Simulation summary

1. trigonal Sc₃Pd₂Al₃Si in P31m, gold substitutional on palladium, 1/12 substitution: r2SCAN+SOC density of electronic states g(E) within roughly 0.4 eV on either side of the Fermi level 0.453 states/eV per atom